DFT results

r²SCAN+U run on SrCo3(P2O7)2 (space group P21/c), at 600 K finished: a-axis lattice thermal conductivity of a single 100 nm grain = 1.7 W m⁻¹ K⁻¹, intragranular κ_lat along the b axis (grain size 100 nm) = 1.5 W m⁻¹ K⁻¹, c-axis κ_ph within one 100 nm crystallite = 1.7 W m⁻¹ K⁻¹
r2SCAN meta-GGA run on MgO (space group P6_3/mmc, No. 194), for T = 600 K finished: a-axis lattice thermal conductivity of a single 100 nm grain = 11 W m⁻¹ K⁻¹, intragranular κ_lat along the b axis (grain size 100 nm) = 11 W m⁻¹ K⁻¹, c-axis κ_ph within one 100 nm crystallite = 6.9 W m⁻¹ K⁻¹
r²SCAN+rVV10 run on CaHBr (space group P4/nmm), at 600 K finished: a-axis lattice thermal conductivity of a single 100 nm grain = 2.2 W m⁻¹ K⁻¹, intragranular κ_lat along the b axis (grain size 100 nm) = 2.2 W m⁻¹ K⁻¹, c-axis κ_ph within one 100 nm crystallite = 0.80 W m⁻¹ K⁻¹
r²SCAN+U run on LaCrIrO6 (space group P-31c), at 600 K finished: a-axis lattice thermal conductivity of a single 100 nm grain = 2.2 W m⁻¹ K⁻¹, intragranular κ_lat along the b axis (grain size 100 nm) = 2.2 W m⁻¹ K⁻¹, c-axis κ_ph within one 100 nm crystallite = 1.8 W m⁻¹ K⁻¹